{"formula": "methylated amorphous SiO₂ with 2.8 Si-CH₃/nm² and 1.4 OH/nm² (model of SiOCH)", "case": "reaction O-H* + SiMe2Cl2 → O-SiMe2Cl* + HCl (SiMe2Cl2 = dichlorodimethylsilane), 1.45 nm² supercell, gas pressure 10 Pa", "xc": "transition-state theory on rev-vdW-DF2//r²SCAN+rVV10", "remark": "this method missed its lab check on sticking probabilities; one patch of a glass that a learned potential made; the slab may have a lower form", "Arrhenius activation energy of the reaction from the adsorbed state (250 °C) [eV]": 1.10, "log10 of the rate constant of the reaction from the adsorbed state in s⁻¹ (250 °C)": 1.0, "log10 of the reverse rate constant in s⁻¹ (250 °C)": -0.7, "log10 of the reaction probability per collision (250 °C)": -11.0}
{"formula": "amorphous Si₃N₄ surface with 4.3 NH₂ nm⁻² and 4.3 NH nm⁻²", "case": "reaction N-H* + AlEt3 → N-AlEt2* + C2H6 (AlEt3 = triethylaluminium), 1.16 nm² supercell, gas pressure 10 Pa", "xc": "transition-state theory on rev-vdW-DF2//r²SCAN+rVV10", "remark": "this method missed its lab check on sticking probabilities; its edge-sharing tetrahedra may be unusually reactive; one patch of a glass that a learned potential made; the slab has a lower form", "Arrhenius activation energy of the reaction from the adsorbed state (250 °C) [eV]": 0.85, "log10 of the rate constant of the reaction from the adsorbed state in s⁻¹ (250 °C)": 4.1, "log10 of the reverse rate constant in s⁻¹ (250 °C)": 1.8, "log10 of the reaction probability per collision (250 °C)": -0.9}
{"formula": "amorphous Al₂O₃ with 7.2 OH/nm²", "case": "reaction [C2H3O2]* + Ru(tmm)(CO)3 → [C2H3O2]Ru(tmm)(CO)2* + CO (Ru(tmm)(CO)3 = tricarbonyl(trimethylenemethane)ruthenium) at a full inhibitor layer of acetic acid (bound by AcOH + OH* → C2H3O2* + H2O; 5.4 per nm²), 1.11 nm² supercell, gas pressure 10 Pa", "xc": "transition-state theory on optB88-vdW//r²SCAN+rVV10", "remark": "not checked against measurements; an unconfirmed saddle; one patch of a glass that a learned potential made; the reference layer relaxed to a lower form; the slab has a lower form; with estimated vibrations", "Arrhenius activation energy of the reaction from the adsorbed state (250 °C) [eV]": 1.63, "log10 of the rate constant of the reaction from the adsorbed state in s⁻¹ (250 °C)": -3.7, "log10 of the reverse rate constant in s⁻¹ (250 °C)": 6.2, "log10 of the reaction probability per collision (250 °C)": -15.6}
{"formula": "bare TiN(100)", "case": "reaction [C2H3O2]* + RuCp2 → C5H5* + [C2H3O2]Ru(C5H5)* (RuCp2 = bis(cyclopentadienyl)ruthenium) at a full inhibitor layer of acetic acid (bound by AcOH → C2H3O2* + ½ H2; 5.6 per nm²), 1.78 nm² cell, gas at 10 Pa", "xc": "transition-state theory on r²SCAN+rVV10", "remark": "not checked against measurements; from a constrained structure, not a true saddle; with estimated vibrations", "Arrhenius activation energy of the reaction from the adsorbed state (250 °C) [eV]": 3.94, "log10 of the prefactor of the reaction from the adsorbed state in s⁻¹ (250 °C)": 12.8, "log10 of the rate constant of the reaction from the adsorbed state in s⁻¹ (250 °C)": -25.2, "log10 of the reaction probability per collision (250 °C)": -37.3}
{"formula": "amorphous HfO2 with 6.7 OH per nm²", "case": "reaction O-H* + Hf(NMe2)4 → O-Hf(NMe2)3* + HNMe2 (Hf(NMe2)4 = tetrakis(dimethylamido)hafnium) at a full inhibitor layer of 3-hexyne (bound by hexyne + H* → C6H11*; 2.5 per nm²), less one molecule per cell,, 1.19 nm² cell, gas at 10 Pa", "xc": "transition-state theory on ωB97M-V//r²SCAN+rVV10", "remark": "not checked against measurements; one patch of a glass that a learned potential made; with estimated vibrations", "Arrhenius activation energy of the reaction from the adsorbed state (250 °C) [eV]": 0.19, "log10 of the rate constant of the reaction from the adsorbed state in s⁻¹ (250 °C)": 6.2, "log10 of the reverse rate constant in s⁻¹ (250 °C)": 3.7, "log10 of the reaction probability per collision (250 °C)": -2.5}
{"formula": "clean tungsten (110) surface", "case": "reaction [C2H3O2]* + Mo(CO)6 → [C2H3O2]Mo(CO)5* + CO at a full inhibitor layer of acetic acid (bound by AcOH → C2H3O2* + ½ H2; 7.4 per nm²), 1.48 nm² supercell, gas pressure 10 Pa", "xc": "transition-state theory on optB88-vdW//r²SCAN+rVV10", "remark": "not checked against measurements; with estimated vibrations", "Arrhenius activation energy of the reaction from the adsorbed state (250 °C) [eV]": 1.23, "log10 of the rate constant of the reaction from the adsorbed state in s⁻¹ (250 °C)": -1.8, "log10 of the reverse rate constant in s⁻¹ (250 °C)": 5.1, "log10 of the reaction probability per collision (250 °C)": -14.8}
{"formula": "bare Ru(0001)", "case": "reaction Ru(EtCp)2 → C14H17Ru* + H* (by C-H scission; Ru(EtCp)2 = bis(ethylcyclopentadienyl)ruthenium) at a full inhibitor layer of butanoic acid (bound by nPrCOOH → C4H7O2* + ½ H2; 6.3 per nm²), less one molecule per cell,, 1.57 nm² cell, gas at 10 Pa", "xc": "transition-state theory on r²SCAN+rVV10", "remark": "not checked against measurements; an unconfirmed saddle; the inhibitors move aside, over an unknown barrier; with estimated vibrations", "Arrhenius activation energy of the reaction from the adsorbed state (250 °C) [eV]": 1.77, "log10 of the prefactor of the reaction from the adsorbed state in s⁻¹ (250 °C)": 12.8, "log10 of the rate constant of the reaction from the adsorbed state in s⁻¹ (250 °C)": -4.2, "log10 of the reverse rate constant in s⁻¹ (250 °C)": 6.9, "log10 of the reaction probability per collision (250 °C)": -18.5}
{"formula": "amorphous Ta₂O₅ with 4.7 OH/nm²", "case": "reaction O-H* + MoO2Cl2 → O-MoO2Cl* + HCl at a full inhibitor layer of bis(dimethylamino)dimethylsilane (bound by SiMe2(NMe2)2 + H* → SiC4H12N* + C2H7N; 3.1 per nm²), less one molecule per cell,, 1.27 nm² supercell, gas pressure 10 Pa", "xc": "transition-state theory on HSE06-D3(BJ)//r²SCAN+rVV10", "remark": "not checked against measurements; one patch of a glass that a learned potential made; the slab has a lower form; with estimated vibrations", "Arrhenius activation energy of the reaction from the adsorbed state (400 °C) [eV]": 0.20, "log10 of the rate constant of the reaction from the adsorbed state in s⁻¹ (400 °C)": 10.3, "log10 of the reverse rate constant in s⁻¹ (400 °C)": 10.0, "log10 of the reaction probability per collision (400 °C)": -2.9}